1. PrRhIn4 (Pmma), (012) facet: r2SCAN+rVV10 electron work function 4.12 eV
2. La2Pd6H (Fm-3m), (211) facet: DFT-r2SCAN electron work function 3.37 eV
3. ScHf4C5 (R-3m), (10-17) facet: DFT-r2SCAN electron work function 3.87 eV
4. Ca2ScO3 (P-3m1), (01-12) facet: r2SCAN+rVV10 electron work function 3.04 eV
5. SrZnGa (P63/mmc), (11-24) facet: DFT-r2SCAN electron work function 2.83 eV
6. Sc4ZrN5 (Immm), (010) facet: DFT-r2SCAN electron work function 2.37 eV
7. Ta3NbB (Cmcm), (021) facet: r2SCAN+rVV10 electron work function 3.78 eV
8. NbMo3 (Immm), (114) facet: DFT-r2SCAN electron work function 4.14 eV
9. keithconnite (Pd20Te7), (0001) facet: r2SCAN+rVV10 electron work function 4.70 eV
10. cementite (iron carbide), (101) facet: DFT-r2SCAN electron work function 4.24 eV
11. ScZrBi (I4/mmm), (001) facet: DFT-r2SCAN electron work function 2.89 eV
12. Pd8GaSn2 (P4/mmm), (113) surface: DFT-r2SCAN electron work function 4.67 eV